r²SCAN gives V5Cr (Cmmm) a nearest neighbours (V–Cr) of 2.54 Å and a nearest neighbours (V–V) of 2.55 Å. r²SCAN gives La₂FeGe₄ (Amm2) a nearest neighbours (Fe–Ge) of 2.38 Å, a nearest neighbours (Ge–Ge) of 2.60 Å and a nearest neighbours (La–Ge) of 3.15 Å. r²SCAN predicts that Mn₂NiGa martensite (I4̄m2) has a nearest neighbours (Mn–Ga) of 2.59 Å, a nearest neighbours (Mn–Mn) of 2.59 Å and a nearest neighbours (Mn–Ni) of 2.59 Å. r²SCAN gives SrPd₂As₂ (I4/mmm) a nearest neighbours (As–As) of 2.54 Å, a nearest neighbours (Pd–As) of 2.55 Å and a nearest neighbours (Sr–As) of 3.36 Å.